Simulation summary

With r2SCAN+rVV10, we obtain for Br/Ru(0001) with 1.3 Br atoms nm⁻² adsorbed on the originally clean surface (0.76 nm² cell) (remark: this method missed its lab check on level shifts) a Φ of 4.91 eV and a work function change relative to the unmodified surface of -0.17 eV.
Calculations on H/Cu(110) with 16.7 H atoms nm⁻² adsorbed on the originally clean surface (0.72 nm² cell) with RPBE//r2SCAN+rVV10 (remark: a rebuilt layer, which a real surface needn't reach; r2SCAN+rVV10 missed its lab check on level shifts) yield a Φ of 4.37 eV and a work function change relative to the unmodified surface of 0.07 eV.
With rev-vdW-DF2, we obtain for atomic H adlayer on Mo(110) (1.12 nm² cell) a work function at a coverage of 8.0 per nm² of 4.79 eV, a q_Bader per adsorbate (average, 8.0 nm⁻²) of -0.45 e, a work function at a coverage of 10.7 per nm² of 4.84 eV, a q_Bader per adsorbate (average, 10.7 nm⁻²) of -0.44 e, a work function at a coverage of 14.3 per nm² of 4.85 eV and a q_Bader per adsorbate (average, 14.3 nm⁻²) of -0.43 e.